Computed values

With RPBE ΔSCF on r2SCAN+rVV10 geometries, we obtain for a surface Ru atom (bonded to 9 Ru, and to C of the adsorbate; 1.2 Å below the adsorbate-free surface's top heavy atom) beside intact adsorbed hexafluorobutadiene on Ru(0001), with a quarter layer of O in hcp hollows (2×2) (coverage 0.99 per nm²) (remark: its lab check passed, but had no case like this; at best metastable, as a reacted form is lower; a bond of the surface opens) a Ru 3d5/2 core-electron binding energy (CEBE) from EF on a scale anchored to one measured line of 279.62 eV and a Ru 3d5/2 CLS relative to the substrate component of -0.38 eV.